Relaxed structures from a DFT study of these cases:
- a regular Si-Si bond with added F near the interface of SiO2 on Si0.75Ge0.25(001) strained to Si
- a regular Si-Si bond near the interface of SiO2 on Si0.75Ge0.25(001) strained to Si

They can include metastable forms and reference structures, such as a clean host or a free molecule. Learned potentials proposed many of the starting structures, and made any amorphous part.

A periodic cell (FGe20H6O69Si113, charge -1), relaxed in r2SCAN:
209
Lattice="10.8886 0 0 0 10.8886 0 0.5327 0.1803 30.2467" pbc="T T T"
O 2.824 8.232 0.117
O 8.34 2.742 0.221
Si 4.408 4.14 0.632
Si 1.668 7.14 0.581
Si 3.945 9.347 0.618
Si 1.3 1.318 0.7
Si 7.264 1.6 0.749
Si 7.462 7.414 0.747
Si 9.145 9.131 0.721
Si 9.45 3.808 0.834
Si 2.816 5.444 1.829
Si 2.845 0.073 1.95
Si 0.09 8.234 1.94
Si 5.586 8.232 1.925
Si 5.695 2.802 2.041
Si 8.333 5.558 1.953
Si 8.3 10.875 2.072
Si 0.056 2.635 2.166
Si 4.207 6.81 3.231
Si 4.226 1.44 3.308
Si 1.513 4.098 3.303
Si 1.468 9.585 3.297
Si 7.016 4.19 3.372
Si 9.713 6.836 3.363
Si 6.864 9.576 3.388
Si 9.611 1.307 3.5
Si 2.846 8.195 4.581
Si 2.885 2.79 4.688
Si 8.321 2.805 4.737
Ge 5.534 5.474 4.717
Si 8.308 8.215 4.675
Ge 5.508 0.044 4.765
Ge 0.141 5.429 4.752
Ge 0.122 10.838 4.811
Ge 1.509 1.431 6.126
Ge 6.928 1.472 6.138
Si 4.194 4.111 6.138
Ge 1.552 6.868 6.115
Ge 6.953 6.881 6.126
Si 4.082 9.538 6.066
Si 9.652 4.082 6.177
Si 9.613 9.49 6.168
Si 5.443 8.207 7.41
Si 8.33 0.057 7.478
Si 11.004 2.745 7.545
Si 5.532 2.783 7.535
Si 8.284 5.438 7.511
Si 2.881 5.467 7.527
Si 11.004 8.167 7.515
Si 2.817 10.895 7.505
Si 6.615 9.845 8.571
Si 4.11 1.452 8.845
Si 9.697 6.756 8.842
Si 9.64 1.389 8.915
Si 1.53 4.078 8.87
Si 6.955 4.082 8.89
Si 4.212 6.856 8.9
Si 1.486 9.515 8.869
F 7.331 8.762 9.776
Ge 5.424 0.125 10.259
Si 2.849 2.763 10.29
Si 8.304 2.753 10.286
Ge 5.581 5.437 10.287
Ge 11.021 5.379 10.277
Si 2.85 8.203 10.262
Ge 10.992 10.845 10.286
Si 8.609 7.824 10.568
Ge 1.535 1.349 11.696
Ge 6.904 1.417 11.7
Si 9.663 4.041 11.722
Si 4.223 4.063 11.707
Ge 1.532 6.79 11.682
Si 4.174 9.548 11.678
Ge 6.985 6.689 11.847
Si 9.682 9.475 11.751
Si 5.563 8.215 13.008
Si 8.214 10.801 12.994
Si 11.034 2.688 13.061
Si 2.915 5.416 13.079
Si 10.982 8.068 13.078
Si 2.873 10.867 13.142
Si 5.538 2.758 13.168
Si 8.357 5.323 13.2
Si 9.598 1.261 14.265
Si 1.556 4.034 14.414
Si 4.269 6.871 14.385
Si 1.456 9.401 14.366
Si 6.884 9.502 14.446
Si 9.654 6.769 14.535
Si 4.186 1.397 14.56
Si 6.972 4.058 14.575
Si 10.893 10.72 15.596
Si 2.829 8.128 15.749
Si 8.385 2.594 15.756
Ge 11.102 5.382 15.846
Si 8.278 8.194 15.821
Si 3.03 2.95 15.944
Ge 5.769 5.719 15.857
Ge 5.583 10.902 15.917
O 1.061 0.873 16.303
Si 10.084 3.595 17.015
Si 4.21 4.575 17.092
Si 3.969 9.601 17.121
Si 9.424 9.725 17.117
Si 7.306 1.116 17.195
Si 1.825 6.539 17.158
Si 0.819 1.987 17.452
O 2.331 2.594 17.452
Ge 6.937 7.161 17.513
O 3.031 5.562 17.691
O 8.363 10.85 17.702
H 3.034 10.52 17.83
O 5.027 3.932 18.35
H 9.666 3.952 18.384
O 10.014 8.937 18.436
O 6.814 1.97 18.503
O 1.119 7.175 18.485
Si 5.353 8.557 18.629
O 0.338 1.185 18.778
Si 6.326 3.382 19.124
O 7.55 4.455 19.166
O 9.594 6.393 19.214
Si 10.64 7.644 19.193
Si 8.008 6.012 19.385
O 5.957 9.842 19.485
O 4.759 7.53 19.778
Si 10.929 1.223 20.358
O 5.844 3.12 20.631
O 9.337 1.163 20.714
O 11.035 8.119 20.692
O 0.669 2.595 20.908
O 4.658 0.792 21.032
O 7.738 6.329 20.972
Si 5.648 10.407 20.975
O 0.707 10.766 20.987
O 3.256 2.966 21.254
Si 4.561 7.673 21.382
Si 4.717 2.347 21.483
O 1.587 4.967 21.632
Si 10.938 9.43 21.633
O 7.044 10.892 21.606
O 3.033 7.275 21.73
Si 1.778 3.347 21.8
O 4.93 9.201 21.799
Si 8.603 0.257 21.853
O 9.361 9.716 21.897
O 5.515 6.673 22.21
Si 7.014 6.117 22.411
Si 2.329 6.073 22.553
O 6.997 4.558 22.871
O 5.21 2.535 23.017
O 0.803 9.161 23.027
O 8.757 1.001 23.272
O 1.517 2.834 23.307
O 3.48 5.249 23.338
O 7.698 6.981 23.599
O 1.341 6.683 23.67
Si 6.211 3.512 23.84
H 1.965 3.253 24.05
Si 0.667 8.055 24.195
O 10.016 7.746 24.472
Si 8.109 1.228 24.728
O 7.217 2.578 24.688
O 5.349 4.386 24.896
Si 3.928 5.142 24.878
Si 8.579 7.23 24.935
O 7.209 10.814 25.128
O 2.753 4.237 25.539
O 4.053 6.606 25.536
O 1.35 8.596 25.534
O 9.34 1.454 25.748
O 8.717 5.824 25.739
O 7.966 8.383 25.902
O 5.451 8.855 25.929
H 2.823 10.595 26.024
Si 6.896 9.58 26.144
O 0.767 2.725 26.374
Si 4.557 7.689 26.636
Si 2.15 9.453 26.652
Si 2.042 3.599 26.845
Si 10.17 2.264 26.869
O 9.361 3.633 27.204
Si 8.977 5.211 27.219
O 3.266 8.431 27.274
O 3.128 2.645 27.559
O 5.294 4.185 27.638
O 6.938 10.22 27.634
O 5.42 6.861 27.736
O 1.639 4.816 27.813
O 1.115 10.006 27.763
O 5.38 1.479 27.948
O 10.196 6.06 27.896
O 10.373 1.228 28.099
O 7.612 5.383 28.056
Si 4.578 2.85 28.243
Si 6.028 5.474 28.325
Si 6.165 0.27 28.71
Si 0.588 5.574 28.78
Si 11.043 10.804 28.796
O 9.93 9.782 29.382
O 1.39 6.785 29.483
O 5.115 10.229 29.516
H 7.705 7.351 29.56
O 7.234 0.985 29.677
O 4.429 3.147 29.826
O 10.916 4.504 29.838
H 2.332 2.447 29.946
O 5.761 5.399 29.923
O 0.984 0.374 30.095

A periodic cell (FGe20H6O69Si113, charge -1), relaxed in r2SCAN:
209
Lattice="10.8886 0 0 0 10.8886 0 0.5327 0.1803 30.2467" pbc="T T T"
O 2.805 8.21 0.124
O 8.324 2.722 0.221
Si 4.386 4.123 0.622
Si 1.648 7.116 0.578
Si 3.926 9.332 0.612
Si 1.283 1.294 0.686
Si 7.242 1.581 0.741
Si 7.431 7.408 0.716
Si 9.119 9.12 0.708
Si 9.435 3.794 0.818
Si 2.801 5.424 1.828
Si 2.823 0.059 1.945
Si 8.308 5.558 1.92
Si 0.066 8.219 1.926
Si 5.569 8.219 1.921
Si 5.671 2.781 2.027
Si 8.281 10.864 2.07
Si 0.049 2.623 2.152
Si 4.184 6.794 3.228
Si 4.208 1.419 3.305
Si 1.496 4.081 3.31
Si 6.987 4.195 3.332
Si 1.431 9.574 3.284
Si 9.687 6.821 3.353
Si 6.842 9.566 3.387
Si 9.602 1.302 3.487
Si 2.827 8.201 4.577
Si 2.869 2.768 4.706
Si 8.308 2.828 4.696
Ge 0.133 5.428 4.75
Ge 5.52 5.46 4.707
Si 8.287 8.197 4.692
Ge 5.5 0.04 4.775
Ge 0.105 10.831 4.811
Ge 1.506 1.387 6.143
Ge 6.945 1.483 6.103
Si 4.193 4.098 6.146
Ge 6.94 6.833 6.125
Ge 1.538 6.861 6.11
Si 4.108 9.499 6.082
Si 9.654 4.07 6.164
Si 9.602 9.488 6.178
Si 5.483 8.172 7.429
Si 8.29 0.051 7.465
Si 11 2.725 7.547
Si 5.54 2.759 7.531
Si 8.293 5.428 7.519
Si 2.869 5.467 7.533
Si 11.008 8.173 7.526
Si 2.864 10.887 7.518
Si 6.203 10.233 8.178
Si 4.132 1.446 8.871
Si 9.626 1.353 8.905
Si 1.493 4.089 8.88
Si 6.945 4.073 8.894
Si 4.226 6.839 8.903
Si 9.682 6.767 8.873
Si 1.497 9.524 8.877
F 7.369 8.859 9.767
Ge 5.435 0.106 10.296
Si 8.3 2.73 10.293
Si 2.851 2.793 10.284
Ge 5.593 5.435 10.3
Ge 11.009 5.395 10.292
Si 2.868 8.203 10.273
Ge 11.009 10.854 10.294
Si 8.497 7.939 10.49
Ge 1.558 1.356 11.689
Ge 6.908 1.387 11.713
Si 9.672 4.022 11.72
Si 4.236 4.064 11.713
Ge 1.552 6.776 11.681
Si 4.194 9.543 11.699
Si 9.708 9.457 11.74
Ge 7.014 6.692 11.829
Si 5.596 8.208 13.014
Si 8.248 10.793 13.001
Si 11.062 2.686 13.067
Si 2.945 5.423 13.094
Si 11.017 8.066 13.076
Si 2.886 10.871 13.148
Si 5.565 2.76 13.173
Si 8.374 5.323 13.195
Si 9.621 1.263 14.273
Si 1.577 4.04 14.423
Si 4.294 6.88 14.398
Si 1.467 9.412 14.373
Si 6.909 9.502 14.45
Si 9.681 6.763 14.532
Si 4.207 1.399 14.565
Si 6.985 4.067 14.575
Si 10.913 10.728 15.611
Si 8.401 2.603 15.756
Si 2.847 8.143 15.754
Si 8.305 8.194 15.824
Ge 11.126 5.389 15.855
Ge 5.792 5.722 15.867
Ge 5.609 10.906 15.918
Si 3.052 2.954 15.954
O 1.092 0.871 16.314
Si 10.104 3.597 17.015
Si 4.231 4.58 17.101
Si 3.994 9.61 17.125
Si 9.443 9.729 17.125
Si 7.327 1.121 17.196
Si 1.848 6.55 17.164
Si 0.839 1.988 17.458
O 2.349 2.599 17.462
Ge 6.964 7.164 17.518
O 3.054 5.573 17.697
O 8.38 10.853 17.708
H 3.072 10.532 17.847
O 5.044 3.939 18.363
H 9.687 3.954 18.384
O 10.03 8.94 18.446
O 6.832 1.974 18.503
O 1.139 7.183 18.49
Si 5.378 8.562 18.628
O 0.346 1.183 18.778
Si 6.345 3.384 19.129
O 7.57 4.456 19.172
O 9.615 6.393 19.223
Si 10.658 7.647 19.2
Si 8.028 6.014 19.39
O 5.975 9.847 19.489
O 4.777 7.534 19.774
Si 10.935 1.227 20.358
O 5.863 3.113 20.635
O 9.342 1.171 20.716
O 11.051 8.123 20.699
O 0.675 2.603 20.897
O 4.659 0.792 21.029
O 7.751 6.329 20.976
Si 5.654 10.411 20.975
O 0.712 10.773 20.994
O 3.265 2.973 21.236
Si 4.571 7.675 21.376
Si 4.722 2.348 21.476
O 1.595 4.973 21.615
Si 10.941 9.436 21.635
O 7.046 10.904 21.61
O 3.041 7.28 21.722
Si 1.788 3.354 21.785
O 4.94 9.202 21.798
Si 8.607 0.261 21.851
O 9.36 9.717 21.886
O 5.519 6.67 22.205
Si 7.019 6.114 22.409
Si 2.332 6.079 22.54
O 7 4.555 22.87
O 5.202 2.538 23.014
O 0.794 9.169 23.038
O 8.762 0.995 23.275
O 1.528 2.84 23.292
O 3.478 5.25 23.329
O 7.699 6.979 23.599
O 1.34 6.686 23.654
Si 6.208 3.512 23.837
H 1.978 3.254 24.035
Si 0.665 8.05 24.194
O 10.017 7.733 24.481
Si 8.099 1.218 24.724
O 7.209 2.571 24.683
O 5.347 4.389 24.891
Si 3.921 5.136 24.87
Si 8.576 7.223 24.936
O 7.196 10.805 25.118
O 2.747 4.222 25.522
O 4.032 6.597 25.536
O 1.353 8.583 25.534
O 8.703 5.816 25.739
O 9.322 1.439 25.753
O 7.962 8.379 25.899
O 5.443 8.839 25.915
H 2.809 10.593 26.033
Si 6.884 9.57 26.134
O 0.753 2.713 26.357
Si 4.547 7.679 26.631
Si 2.143 9.444 26.655
Si 2.028 3.587 26.826
Si 10.159 2.253 26.864
O 9.353 3.622 27.201
Si 8.961 5.199 27.217
O 3.264 8.428 27.278
O 3.109 2.633 27.545
O 5.277 4.171 27.628
O 6.917 10.206 27.626
O 5.412 6.848 27.726
O 1.621 4.808 27.788
O 1.099 9.986 27.765
O 5.36 1.464 27.941
O 10.176 6.05 27.898
O 10.369 1.22 28.095
O 7.596 5.362 28.055
Si 4.558 2.837 28.231
Si 6.012 5.458 28.317
Si 6.144 0.256 28.702
Si 0.574 5.555 28.768
Si 11.023 10.787 28.791
O 9.9 9.77 29.369
O 1.378 6.761 29.476
H 7.67 7.36 29.527
O 5.094 10.214 29.509
O 7.218 0.967 29.666
O 4.403 3.135 29.813
O 10.907 4.474 29.819
H 2.318 2.403 29.916
O 5.738 5.386 29.914
O 0.953 0.345 30.101

A periodic cell (FGe20H6O69Si113, charge -1), relaxed in r2SCAN:
209
Lattice="10.8886 0 0 0 10.8886 0 0.5327 0.1803 30.2467" pbc="T T T"
O 2.815 8.198 0.136
O 8.328 2.708 0.232
Si 4.404 4.116 0.634
Si 1.659 7.103 0.591
Si 3.937 9.319 0.619
Si 1.287 1.283 0.702
Si 7.456 7.383 0.74
Si 9.144 9.104 0.732
Si 7.249 1.568 0.757
Si 9.442 3.779 0.824
Si 2.815 5.415 1.84
Si 8.323 5.528 1.947
Si 5.585 8.205 1.924
Si 2.83 0.043 1.957
Si 5.683 2.772 2.049
Si 0.094 8.204 1.954
Si 8.291 10.847 2.08
Si 0.049 2.61 2.163
Si 4.215 6.778 3.244
Si 4.214 1.404 3.319
Si 1.502 4.069 3.312
Si 1.47 9.556 3.326
Si 7.003 4.162 3.382
Si 9.702 6.802 3.363
Si 6.849 9.552 3.397
Si 9.614 1.277 3.501
Si 2.873 8.171 4.625
Si 2.873 2.757 4.709
Ge 5.539 5.452 4.741
Si 8.298 8.187 4.692
Ge 5.513 0.031 4.782
Si 8.31 2.759 4.751
Ge 0.149 5.415 4.753
Ge 0.12 10.816 4.825
Ge 1.512 1.388 6.149
Ge 1.554 6.842 6.114
Ge 6.95 6.846 6.148
Si 4.143 9.503 6.115
Ge 6.938 1.429 6.16
Si 9.665 4.048 6.155
Si 4.191 4.08 6.153
Si 9.605 9.472 6.17
Si 5.547 2.759 7.543
Si 2.87 5.446 7.534
Si 8.298 5.393 7.504
Si 11.008 8.127 7.521
Si 5.506 8.188 7.51
Si 2.845 10.868 7.531
Si 8.264 10.889 7.537
Si 11.01 2.726 7.557
Si 4.175 1.394 8.866
Si 9.638 1.375 8.921
Si 1.525 4.061 8.889
Si 6.937 4.084 8.905
Si 9.668 6.7 8.864
Si 4.204 6.818 8.914
Si 1.484 9.514 8.892
Si 6.821 9.553 8.876
F 9.485 9.37 8.975
Si 8.438 8.306 10.078
Si 2.904 2.763 10.276
Si 8.304 2.754 10.291
Ge 11.013 5.365 10.281
Ge 5.616 5.482 10.312
Si 2.858 8.204 10.274
Ge 5.484 10.921 10.279
Ge 11.025 10.888 10.339
Ge 7.078 6.929 11.623
Ge 1.564 1.402 11.696
Ge 6.896 1.41 11.698
Si 4.246 4.097 11.688
Si 9.652 4.06 11.726
Ge 1.508 6.795 11.668
Si 9.617 9.492 11.724
Si 4.161 9.564 11.705
Si 10.95 8.1 13.041
Si 5.589 8.228 12.978
Si 8.223 10.838 13.022
Si 11.049 2.727 13.066
Si 2.919 5.444 13.066
Si 8.325 5.462 13.08
Si 5.548 2.791 13.158
Si 2.865 10.916 13.151
Si 9.611 1.304 14.274
Si 1.431 9.436 14.333
Si 1.562 4.074 14.417
Si 4.281 6.905 14.363
Si 6.871 9.532 14.441
Si 6.992 4.148 14.497
Si 9.649 6.794 14.511
Si 4.197 1.43 14.567
Si 10.901 10.755 15.597
Si 8.38 2.671 15.72
Si 2.822 8.168 15.712
Ge 11.099 5.421 15.835
Ge 5.772 5.746 15.834
Si 8.279 8.229 15.808
Si 3.033 2.984 15.948
Ge 5.585 10.929 15.921
O 1.083 0.887 16.312
Si 10.088 3.626 17
Si 4.215 4.614 17.082
Si 1.826 6.585 17.13
Si 3.964 9.623 17.11
Si 9.422 9.763 17.104
Si 7.308 1.17 17.162
Si 0.821 2.012 17.446
O 2.328 2.63 17.454
Ge 6.942 7.185 17.496
O 3.038 5.615 17.667
O 8.377 10.914 17.671
H 3.034 10.533 17.837
O 5.027 3.99 18.354
H 9.681 3.985 18.372
O 9.999 8.979 18.434
O 6.811 2.014 18.475
O 1.118 7.227 18.455
Si 5.353 8.572 18.612
O 0.33 1.215 18.773
Si 6.327 3.419 19.111
O 7.557 4.484 19.162
O 9.598 6.428 19.201
Si 10.64 7.683 19.174
Si 8.012 6.042 19.374
O 5.955 9.858 19.471
O 4.767 7.545 19.769
Si 10.922 1.249 20.352
O 5.846 3.136 20.617
O 9.331 1.189 20.715
O 11.046 8.145 20.674
O 0.662 2.62 20.903
O 4.652 0.807 21.014
O 7.746 6.348 20.967
Si 5.644 10.424 20.958
O 0.701 10.793 20.985
O 3.255 2.984 21.237
Si 4.568 7.688 21.372
Si 4.716 2.363 21.462
O 1.59 4.985 21.623
Si 10.933 9.451 21.618
O 7.036 10.915 21.593
O 3.042 7.288 21.727
Si 8.596 0.269 21.841
Si 1.779 3.365 21.788
O 4.932 9.218 21.788
O 9.351 9.726 21.87
O 5.521 6.691 22.207
Si 7.02 6.128 22.402
Si 2.331 6.089 22.545
O 6.996 4.568 22.865
O 5.205 2.548 23
O 0.784 9.179 23.02
O 8.752 0.988 23.274
O 1.521 2.849 23.295
O 3.474 5.26 23.339
O 7.711 6.983 23.595
O 1.338 6.701 23.657
Si 6.208 3.519 23.827
H 1.981 3.257 24.036
Si 0.667 8.07 24.185
O 10.022 7.755 24.496
Si 8.094 1.221 24.722
O 7.208 2.576 24.675
O 5.347 4.387 24.89
Si 3.922 5.135 24.877
Si 8.582 7.23 24.935
O 7.19 10.81 25.13
O 2.752 4.216 25.533
O 1.371 8.615 25.514
O 4.037 6.591 25.553
O 8.717 5.822 25.741
O 9.32 1.444 25.751
O 7.956 8.379 25.901
O 5.438 8.841 25.935
Si 6.882 9.571 26.141
H 2.828 10.608 26.07
O 0.756 2.705 26.374
Si 4.544 7.676 26.647
Si 2.147 9.45 26.66
Si 2.032 3.583 26.836
Si 10.157 2.248 26.868
O 9.355 3.622 27.205
Si 8.967 5.201 27.218
O 3.255 8.421 27.287
O 3.112 2.632 27.564
O 5.281 4.169 27.64
O 6.923 10.205 27.636
O 5.406 6.848 27.749
O 1.624 4.806 27.796
O 1.089 9.978 27.764
O 10.18 6.047 27.909
O 5.365 1.461 27.954
O 10.355 1.208 28.098
O 7.599 5.367 28.052
Si 4.564 2.835 28.244
Si 6.017 5.457 28.326
Si 6.148 0.25 28.712
Si 0.576 5.548 28.777
Si 11.022 10.781 28.796
O 9.912 9.759 29.394
O 1.379 6.75 29.496
H 7.706 7.336 29.549
O 5.097 10.205 29.516
O 7.215 0.956 29.686
O 4.417 3.13 29.828
O 10.909 4.463 29.825
O 5.758 5.376 29.927
H 2.337 2.407 29.954
O 0.966 0.348 30.095

A periodic cell (FGe20H6O69Si113, net moment 1 μB), relaxed in r2SCAN:
209
Lattice="10.8886 0 0 0 10.8886 0 0.5327 0.1803 30.2467" pbc="T T T"
O 2.813 8.224 0.131
O 8.33 2.736 0.228
Si 4.396 4.134 0.62
Si 1.655 7.13 0.575
Si 3.935 9.344 0.611
Si 1.281 1.308 0.691
Si 7.251 1.593 0.742
Si 7.445 7.406 0.735
Si 9.131 9.126 0.715
Si 9.442 3.804 0.825
Si 2.806 5.437 1.825
Si 2.829 0.07 1.945
Si 8.32 5.556 1.943
Si 0.079 8.228 1.933
Si 5.575 8.227 1.922
Si 5.682 2.799 2.034
Si 8.288 10.872 2.069
Si 0.047 2.632 2.163
Si 4.196 6.803 3.229
Si 4.211 1.438 3.301
Si 1.499 4.097 3.303
Si 1.447 9.584 3.293
Si 6.998 4.191 3.365
Si 9.699 6.832 3.357
Si 6.849 9.575 3.384
Si 9.602 1.303 3.496
Si 2.829 8.193 4.582
Si 2.873 2.789 4.69
Si 8.31 2.805 4.734
Ge 0.132 5.432 4.749
Ge 5.526 5.476 4.718
Si 8.294 8.214 4.678
Ge 5.497 0.048 4.758
Ge 0.112 10.839 4.813
Ge 1.497 1.429 6.124
Ge 6.913 1.476 6.125
Si 4.184 4.113 6.136
Ge 1.536 6.866 6.113
Ge 6.941 6.88 6.125
Si 4.071 9.542 6.054
Si 9.644 4.086 6.171
Si 9.601 9.49 6.169
Si 5.432 8.216 7.405
Si 8.314 0.073 7.473
Si 10.999 2.749 7.545
Si 5.531 2.791 7.532
Si 8.28 5.446 7.515
Si 2.872 5.473 7.529
Si 11.002 8.176 7.52
Si 2.812 10.901 7.504
Si 6.598 9.856 8.571
Si 4.114 1.455 8.84
Si 9.636 1.39 8.918
Si 1.524 4.078 8.876
Si 6.95 4.088 8.895
Si 9.71 6.745 8.853
Si 4.209 6.859 8.904
Si 1.483 9.523 8.876
F 7.357 8.747 9.72
Ge 5.427 0.13 10.266
Si 2.856 2.768 10.289
Si 8.304 2.757 10.292
Ge 5.586 5.448 10.29
Ge 11.032 5.377 10.292
Si 2.849 8.207 10.27
Ge 10.999 10.859 10.29
Si 8.608 7.834 10.561
Ge 1.546 1.354 11.697
Ge 6.908 1.416 11.701
Si 9.671 4.038 11.729
Si 4.233 4.069 11.706
Ge 1.538 6.788 11.688
Si 4.183 9.549 11.679
Si 9.69 9.482 11.745
Ge 6.995 6.692 11.845
Si 5.581 8.222 13.011
Si 8.22 10.804 12.999
Si 11.049 2.69 13.069
Si 2.927 5.421 13.086
Si 10.993 8.073 13.08
Si 2.882 10.875 13.146
Si 5.551 2.765 13.173
Si 8.367 5.328 13.204
Si 9.609 1.263 14.269
Si 1.566 4.041 14.423
Si 4.286 6.874 14.389
Si 1.465 9.408 14.369
Si 9.667 6.772 14.541
Si 6.895 9.508 14.455
Si 4.199 1.401 14.566
Si 6.982 4.065 14.582
Si 10.906 10.727 15.605
Si 2.841 8.133 15.748
Si 8.398 2.601 15.759
Si 8.289 8.198 15.828
Ge 11.114 5.388 15.854
Ge 5.783 5.724 15.866
Ge 5.596 10.908 15.924
Si 3.041 2.953 15.952
O 1.074 0.888 16.295
Si 10.097 3.598 17.021
Si 4.224 4.577 17.101
Si 3.981 9.605 17.122
Si 9.439 9.728 17.125
Si 7.319 1.122 17.2
Si 1.838 6.547 17.163
Si 0.832 1.988 17.46
O 2.343 2.596 17.455
Ge 6.953 7.163 17.522
O 3.044 5.569 17.688
O 8.377 10.855 17.698
H 3.042 10.528 17.82
O 5.042 3.939 18.354
H 9.671 3.961 18.384
O 10.025 8.938 18.439
O 6.825 1.976 18.501
O 1.131 7.185 18.483
Si 5.363 8.562 18.634
O 0.342 1.174 18.772
Si 6.34 3.386 19.133
O 7.565 4.457 19.163
O 9.609 6.396 19.214
Si 10.653 7.648 19.203
Si 8.025 6.011 19.397
O 5.965 9.85 19.48
O 4.767 7.532 19.774
Si 10.94 1.224 20.359
O 5.857 3.119 20.635
O 9.348 1.169 20.715
O 11.049 8.125 20.696
O 0.684 2.603 20.884
O 4.664 0.794 21.027
O 7.751 6.327 20.978
Si 5.656 10.412 20.975
O 0.719 10.77 20.99
O 3.267 2.974 21.245
Si 4.567 7.673 21.382
Si 4.723 2.349 21.483
O 1.595 4.974 21.62
Si 10.948 9.437 21.639
O 7.053 10.898 21.598
O 3.039 7.279 21.727
Si 1.787 3.354 21.787
O 4.942 9.201 21.793
Si 8.611 0.262 21.853
O 9.368 9.719 21.891
O 5.521 6.669 22.202
Si 7.019 6.114 22.416
Si 2.333 6.077 22.549
O 7.001 4.555 22.874
O 5.212 2.534 23.018
O 0.804 9.165 23.037
O 8.759 1 23.274
O 1.516 2.835 23.29
O 3.481 5.249 23.335
O 7.697 6.981 23.603
O 1.344 6.685 23.665
Si 6.213 3.511 23.843
H 1.964 3.247 24.036
Si 0.668 8.051 24.198
O 10.017 7.737 24.476
Si 8.104 1.222 24.727
O 7.216 2.575 24.693
O 5.349 4.385 24.898
Si 3.926 5.138 24.876
Si 8.579 7.226 24.937
O 7.204 10.809 25.126
O 2.752 4.227 25.535
O 4.045 6.599 25.541
O 1.347 8.587 25.543
O 8.71 5.818 25.743
O 9.332 1.442 25.755
O 7.966 8.379 25.906
O 5.448 8.848 25.927
H 2.811 10.596 26.033
Si 6.892 9.573 26.139
O 0.759 2.718 26.37
Si 4.552 7.685 26.635
Si 2.146 9.446 26.656
Si 2.035 3.591 26.836
Si 10.164 2.256 26.867
O 9.357 3.625 27.212
Si 8.967 5.202 27.219
O 3.266 8.43 27.281
O 3.114 2.638 27.562
O 5.283 4.179 27.641
O 6.929 10.211 27.634
O 5.415 6.858 27.739
O 1.631 4.809 27.807
O 1.111 9.991 27.776
O 5.372 1.474 27.95
O 10.182 6.052 27.905
O 10.37 1.224 28.103
O 7.604 5.372 28.063
Si 4.566 2.844 28.238
Si 6.02 5.469 28.32
Si 6.156 0.263 28.702
Si 0.581 5.564 28.771
Si 11.032 10.794 28.793
O 9.912 9.774 29.382
O 1.381 6.775 29.482
H 7.69 7.347 29.548
O 5.106 10.226 29.517
O 7.223 0.973 29.679
O 4.415 3.139 29.826
O 10.919 4.496 29.842
H 2.318 2.43 29.935
O 5.75 5.396 29.923
O 0.958 0.357 30.11
